In2ZrSe3 (space group P21/m), Sb substituting for Se (3-fold site), 1 in 12 by r2SCAN+rVV10+SOC → substitution energy 1.92 eV
L12 Fe$_3$Ge, Ta replacing Ge, sublattice concentration 1/8 by DFT (r2SCAN) → substitution energy 1.65 eV
Ti$_2$SiSb$_3$ (space group P$\bar{4}$m2, tetragonal), Bi replacing Sb (9-fold site), sublattice concentration 1/12 by rMS-RPBEl (remark: doubtful: it includes the strain energy of another functional's geometry) → substitution energy 0.49 eV
HfPt2S3Se3, As substituting for S (site 2 of 3) in a sheet, 1 in 9 by hybrid DFT (HSE06) (remark: doubtful: it includes the strain energy of another functional's geometry) → substitution energy 0.66 eV